Compound	Space group	Case	Functional	Remark	Result
trigonal InGa2Sb2As	P3m1, No. 156	ε_biax = +0.5% in the (11-20) plane	PBEsol	-	lattice strain perpendicular to the (11-20) planes -0.376 %
orthorhombic CoPdSbAs	Pmm2, No. 25	-	PBEsol	-	volume per atom 16.7 Å^3/atom
trigonal GaY3N4	P3m1, No. 156	-	PBE	-	a-axis lattice constant 3.764 Å; c-axis lattice parameter 10.83 Å; mass per unit volume 4.902 g/cm3; nearest-neighbor distance averaged over all atoms 2.162 Å
TaRuCo2	P4/mmm	-	PBE	-	density of states within about 0.2 eV of the Fermi energy 1.066 states/eV per atom; mean Fermi velocity ⟨vF⟩ 3.149 10⁵ m/s; GH 127.5 GPa; E_VRH 328.1 GPa; second-order elastic constant C11 366.1 GPa; second-order elastic constant C12 232.2 GPa
FeCo2Pt	Pmmm	-	PBE	-	net spin moment 1.59 μB per atom
monoclinic IrNi3GeSi3	Pm, No. 6	-	PBEsol	-	mass per unit volume 8.495 g/cm3; nearest-neighbor distance averaged over all atoms 2.317 Å; a-axis lattice constant 5.223 Å; lattice parameter b 3.385 Å; c-axis lattice parameter 5.806 Å; cell angle beta (conventional cell) 90.13 degrees
CoNiIn	P3m1	+2% biaxial strain in the (0001) plane	PBEsol	-	density of states within about 0.2 eV of the Fermi energy 1.070 states/eV per atom; spin polarisation in the vicinity of the Fermi level -49.13 %; largest on-site spin moment 1.069 μ_B; strain energy per atom 10.28 meV/atom; average of the two in-plane principal stresses (tension taken as positive) 6.176 GPa
Ru6Ge2Si	P-6	-	PBEsol	-	volume per atom 13.8 Å^3/atom
MnP-type NiSi	Pnma, No. 62	ε_[001] = +1.2%, uniaxial	PBE	-	softest optical mode frequency at q = 0 (negative if unstable) 148.6 cm-1
1T-NbSe2	-	-	PBE+D3(BJ)	-	density of states within about 0.2 eV of the Fermi energy 0.551 states/eV per atom; mean Fermi velocity ⟨vF⟩ 5.092 10⁵ m/s; GH 37.48 GPa; E_VRH 90.30 GPa; second-order elastic constant C11 149.9 GPa; second-order elastic constant C12 29.58 GPa
tetragonal BaSrHfTiO6	P4/nmm, No. 129	-	r2SCAN	doubtful	CBM effective mass 0.73 m_e
TiCoNiSi6	P3m1	-2% uniaxial strain along [1-100]	PBEsol	-	volume per atom 13.8 Å^3/atom
tetragonal ordered Cd0.5Hg0.5Te	P-4m2, No. 115	+2% biaxial (100) strain at constant perpendicular cell length	SevenNet-0+D3(BJ) (machine-learned potential)	-	strain energy per atom 7.390 meV/atom; average of the two in-plane principal stresses (tension taken as positive) 1.606 GPa
SnBiSbTe4	-	sheet	PBEsol	-	a-axis lattice constant 4.328 Å; nearest-neighbor distance averaged over all atoms 3.056 Å; thickness excluding van der Waals radii 11.10 Å
monoclinic ordered Sn0.75Si0.25O2	P2/m, No. 10	at a pressure of 20 GPa	GLLB-SC	-	CBM effective mass 0.33 m_e
Ti6FeTeS	P-6	-	PBEsol	-	density of states within about 0.2 eV of the Fermi energy 1.001 states/eV per atom
orthorhombic HfZr2TiO8	C222, No. 21	ε_biax = +2% in the (001) plane	PET-OMAD-S (machine-learned potential)	-	volume per atom 13.5 Å^3/atom
monoclinic MnFeAs2O6	Cm, No. 8	ε_biax = +0.5% in the (001) plane	PBE	-	a-axis lattice constant 5.883 Å; lattice parameter b 5.587 Å; c-axis lattice parameter 8.168 Å; mass per unit volume 4.431 g/cm3; nearest-neighbor distance averaged over all atoms 1.862 Å; distance from arsenic to the closest atom in its first coordination shell 1.840 Å
TiP-type MoC	-	-	PET-MAD-S 1.6 (machine-learned potential)	-	volume per atom 10.4 Å^3/atom
hexagonal NbCu	P-6m2, No. 187	-	LDA	doubtful: the cell is unstable against strain in DFT	second-order elastic constant C11 173.8 GPa; second-order elastic constant C12 245.6 GPa; second-order elastic constant C13 108.0 GPa; second-order elastic constant C33 298.6 GPa; second-order elastic constant C44 60.44 GPa
ZrSSe	P3m1	-	PET-MAD-S 1.6+D3(BJ) (machine-learned potential)	-	GH 23.01 GPa; E_VRH 57.11 GPa; second-order elastic constant C11 128.8 GPa; second-order elastic constant C12 25.53 GPa; second-order elastic constant C13 10.58 GPa; second-order elastic constant C33 38.46 GPa
rhombohedral ordered SnS1.75Se0.25	R3m, No. 160	ε_[0001] = -1%, uniaxial	PBE	doubtful	hole conductivity effective mass (directional harmonic mean) 0.883 m_e
Mn6ZnSnC2	P4/mmm	-	SCAN	-	density of states within about 0.2 eV of the Fermi energy 0.672 states/eV per atom; spin polarisation in the vicinity of the Fermi level -25.84 %; largest on-site spin moment 2.922 μ_B
orthorhombic Ba2ZrGeO6	Amm2, No. 38	in the Pb2ZrGeO6 lattice	r²SCAN+rVV10	-	hole conductivity effective mass (directional harmonic mean) 1.769 m_e; GH 82.92 GPa; E_VRH 208.2 GPa; Poisson's ratio (Hill) 0.256; polycrystalline longitudinal sound velocity 6.202 km/s